Computed values

* thortveitite-type cadmium pyrovanadate: DFT (PBE) (remark: doubtful: it includes the strain energy of another functional's geometry) ΔH_f -1.91 eV per atom
* Al3 Cu1 Ni2 [Cmmm]: DFT (PBEsol) ΔH_f -0.54 eV per atom
* Ge1 Os2 Ru2 Sn3 [P1]: AM05 ΔH_f 0.10 eV per atom
* Al2O3 (aluminum(III) oxide) [R3m]: DFT-LDA (remark: doubtful: it includes the strain energy of another functional's geometry) ΔH_f -3.37 eV per atom; vs measured: Al2O3 (phase not stated): formation enthalpy -1676 kJ/mol (298.15 K)
* Mo1 O8 Sn2 V1 [Imm2]: DFT-LDA ΔH_f -2.15 eV per atom
* CuAlSe2 (copper aluminum selenide) [Amm2], sheet, 1L: PET-OMat-S (machine-learned potential) (remark: doubtful: it includes the strain energy of another functional's geometry) ΔH_f -0.36 eV per atom
* TiTaAl4 [Amm2]: PET-OMat-S (machine-learned potential) ΔH_f -0.34 eV per atom
* Cr1 Ge1 Te3 [R-3]: PET-OMat-S+D3(BJ) (machine-learned potential) ΔH_f -0.18 eV per atom
* N5 Sc4 Y1 [C2/m]: DFT (PBE) (remark: doubtful: it includes the strain energy of another functional's geometry) ΔH_f -1.84 eV per atom
* Al3 B1 Ga5 N12 Sc3 [P31m]: optB86b-vdW (remark: doubtful: it includes the strain energy of another functional's geometry) ΔH_f -1.09 eV per atom
* Ge1 Sb2 Se2 Te2 [R3m], sheet, 1L: rVV10 ΔH_f -0.09 eV per atom
* BiSbOS2, sheet: DFT (PBEsol) ΔH_f -0.58 eV per atom
* Bi2 Cd1 O6 [Pmn2_1]: SCAN (remark: doubtful: it includes the strain energy of another functional's geometry) ΔH_f -0.83 eV per atom
* Ge1 N2 O1 Si1 [Cm]: DFT (PBE) (remark: doubtful: it includes the strain energy of another functional's geometry) ΔH_f -1.06 eV per atom
* ZrSiO4 [P2]: DFT (PBEsol) ΔH_f -3.01 eV per atom; vs measured: ZrSiO4 (phase not stated): formation enthalpy -2034.7 kJ/mol (298 K)
* CsRb3H4 [Pm-3m]: DFT (PBEsol) ΔH_f -0.18 eV per atom